Ta₈CoSi₃ [P422] / SevenNet-l3i5 (machine-learned potential) / shear sound speed (polycrystalline): 2.192 km/s / θD from elastic constants: 290.0 K
Ti₂Ru₃Sn [P3̄m1], at the lattice parameters of Sc₂Ru₃Sn / r2SCAN-L / calculated bandgap energy: 0.3 eV
Ba2Ca2P2O [I4/mmm] / PET-OMAD-S (machine-learned potential) / elastic modulus C44: 20.92 GPa / VRH Poisson's ratio: 0.241 / vL (polycrystal): 4.704 km/s / shear sound speed (polycrystalline): 2.747 km/s / θD from elastic constants: 310.5 K
Na₂LaBiSe₄ [P2/m] / r2SCAN+D4 / harmonic mean of the directional hole effective masses: 0.502 m0
CdIn2GeN4 [I-42m] / HSEsol / calculated bandgap energy: 1.3 eV
Rb₂Zn₂OSe₂ [C2/m], under uniaxial strain of -2% in the [100] direction / LDA / energy relative to the unstrained structure: 2.610 meV atom⁻¹ / uniaxial stress (tension positive): -1.872 GPa
Ba₂MgTeO₆ [Fm3̄m] / HSE06 / cell volume per atom: 13 Å^3/atom
MgZnGe₂As₄ [I4̄] / LDA (remark: doubtful: the gap is so narrow that the bands may be inverted) / harmonic mean of the directional hole effective masses: 0.057 m0
Nb₃Pt₄ [I4/mmm] / HSE06 / DOS within ~0.2 eV of EF: 0.424 states/eV per atom
HfSn2GeO8 [C2/m] / r²SCAN / cell volume per atom: 11 Å^3/atom
Cd2Zn5S7 [R3m] / PBEsol / elastic modulus C13: 46.73 GPa / elastic modulus C33: 136.6 GPa / elastic modulus C44: 23.02 GPa / VRH Poisson's ratio: 0.330 / vL (polycrystal): 4.936 km/s / shear sound speed (polycrystalline): 2.486 km/s
Ta₂WN₃ [P6̄2c] / PET-OMat-S (machine-learned potential) / cell volume per atom: 11 Å^3/atom
Ba₂CuNiGe₆ [Amm2], P = 4 GPa / MACE-MPA-0 (machine-learned potential) / cell volume per atom: 20 Å^3/atom
LuB [P2₁/m] / PBEsol / DOS within ~0.4 eV of EF: 0.583 states/eV per atom / highest zone-center phonon frequency of the computed cell: 958.6 cm-1
RbHS [I4/m], on the lattice of CsHS / PBEsol / frequency of the lowest Γ-point optical mode (negative values denote imaginary frequencies): 26.55 cm-1 / average ε∞: 3.288 / static refractive index n(0) averaged over directions: 1.813 / linear birefringence (e-ray index minus o-ray index): -0.058
AlGeSb [R3̄m] / r²SCAN / ΔHf: 0.0 eV/atom
MgCdHgSe₃ [Cm] / PBEsol (remark: doubtful) / average ε∞: 8.395 / static refractive index n(0) averaged over directions: 2.897
Pb₄SSe₂Te [C2/m] / PBEsol / frequency of the lowest Γ-point optical mode (negative values denote imaginary frequencies): 32.41 cm-1
SrPb2Br5Cl [Cm], on the lattice of CaPb2Br5Cl / DD-r2SCANH / calculated bandgap energy: 5.2 eV
CsRbNaAlH₆ [F4̄3m] / r2SCANh / calculated bandgap energy: 3.4 eV
BaMgPd₂Zn₂ [P3̄m1], (112̄0) in-plane biaxial strain of +0.5% / r²SCAN / perpendicular strain ε⊥ along the (112̄0) normal: -0.506 %
NTe2O [P-1] / PBEsol / calculated bandgap energy: 0.0 eV
MgCd₃S₄ [I4̄2m] / r2SCAN+rVV10+SOC / calculated bandgap energy: 2.1 eV
RbLiS [P4/nmm] / rMGGAC / calculated lowest direct band-gap energy E_dir: 4.168 eV
HfZrZnIn [I4/mmm], P = 10 GPa / r²SCAN / DOS within ~0.2 eV of EF: 0.728 states/eV per atom
Cu2ZnI4 [I-42m] / GFN1-xTB (tight binding) / B0: 20 GPa
ReRu₂ [P6₃/mmc] / PET-OMat-S (machine-learned potential) / G_VRH: 168.5 GPa / Young's modulus (Voigt–Reuss–Hill average): 427.2 GPa / elastic modulus C11: 525.2 GPa / elastic modulus C12: 217.3 GPa / elastic modulus C13: 169.4 GPa / elastic modulus C33: 594.3 GPa
BaNiSi2 [R3m] / SevenNet-0 (machine-learned potential) / elastic modulus C44: 17.78 GPa / VRH Poisson's ratio: 0.424 / vL (polycrystal): 4.090 km/s / shear sound speed (polycrystalline): 1.481 km/s / θD from elastic constants: 181.0 K
Ga2Al2N3Sb [Cmm2] / LAK (remark: doubtful: it includes the strain energy of another functional's geometry) / ΔHf: -0.3 eV/atom
CaCd₃F₈ [Pm3̄m] / LDA / ΔHf: -2.9 eV/atom
Cu₂AlGaO₄ [P3̄m1], superlattice with a 1 + 1 repeat / PBEsol (remark: doubtful: two programs disagree under PBEsol) / harmonic mean of the directional hole effective masses: 3.927 m0
BaSr2NiO4 [C2/c] / r2SCAN+rVV10 / ΔHf: -2.5 eV/atom